PBEsol run on triclinic Ag3Au2CuIn8 (space group #1) finished: density of states within about 0.4 eV of the Fermi level = 0.375 states/eV per atom, energy of mixing from AuAg2In4 and AuCu2In4 in the C2/m structure = 6.294 meV/atom
r2SCAN+D3(BJ)-ATM run on tetragonal InO8V2Y (space group #119), (100) slab, thickness t = 7.0 Å finished: surface energy = 0.71 J/m²
HISS run on monoclinic AgPdSr2 (space group #11) finished: density of states within about 0.2 eV of the Fermi level = 0.409 states/eV per atom
MS0 run on orthorhombic AsSZr (space group #71), (100) slab, thickness t = 5.4 Å (remark: doubtful: it includes the strain energy of another functional's geometry) finished: surface energy = 1.10 J/m²
MS-B86bl run on monoclinic AuBa4Sr (space group #11), Ga replacing Au, 1-in-4 replacement (remark: doubtful: the moment doesn't fit the electron count, so bands are partly filled on this k-mesh) finished: net spin moment of the cell = 0.500 μB, largest spin moment on one atom = 0.044 μB
r2SCAN+rVV10 run on rhombohedral HfSe6SnZr (space group #146), 2D sheet, 1 layer thick finished: calculated smallest direct gap = 0.958 eV
HSE06 run on Mg2HgZnTe4 (space group P3m1), (11-20) surface, 4.5 Å film finished: calculated band gap = 3.14 eV
r²SCAN run on tetragonal CrNPdW2 (space group #123) finished: volume = 12.9 Å³ per atom
LDA run on monoclinic AgGa2Sc2 (space group #12), (010) slab, thickness t = 6.3 Å finished: density of states within about 0.2 eV of the Fermi level = 1.056 states/eV per atom
r²SCAN run on tetragonal InLa4Te3 (space group #139), (100) slab, thickness t = 12.8 Å finished: work function = 3.09 eV
r²SCAN run on CdZn7S6Se2 (space group P3m1), neutral Li interstitial, 48-atom cell finished: calculated widest gap near the Fermi level = 1.941 eV, calculated gap between filled and empty levels = 0.000 eV
LAK run on cubic Cr2Ta (space group #227), Mo replacing Ta, 1-in-8 replacement (remark: doubtful: it includes the strain energy of another functional's geometry) finished: substitution energy = 0.89 eV
SevenNet-l3i5 (machine-learned potential) run on tetragonal La2MgOY (space group #123), S replacing O, 1-in-6 replacement finished: substitution energy = 2.39 eV
r²SCAN run on tetragonal Al2InY (space group #123) finished: volume = 20.8 Å³ per atom
r2SCAN-L run on rhombohedral MoNb4S10 (space group #160), neutral S vacancy (site 1 of 10), 45-atom cell, chemical potentials of the pure elements (remark: doubtful: it includes the strain energy of another functional's geometry) finished: formation energy = 2.32 eV
r²SCAN run on orthorhombic Hf3InTi (space group #63) finished: density of states within about 0.2 eV of the Fermi level = 0.866 states/eV per atom